First-principles data

| formula | symmetry | case | method | result |
|---|---|---|---|---|
| SnPtSe₄ | Imma, No. 74 | - | HSE12s | calculated minimum direct band gap 1.067 eV |
| In7Te10 | R32 | at 6 GPa | CAM-B3LYP | calculated minimum direct band gap 4.257 eV |
| ordered Cd₀.₈Hg₀.₂S₀.₈Te₀.₂ | Imm2, No. 44 | - | HSE | calculated minimum direct band gap 1.200 eV |
| CdSnSi₂O₇ | C2, No. 5 | - | GW (G0W0@HSE06) | calculated minimum direct band gap 6.091 eV; median of the energy distribution of optical transitions 14.34 eV |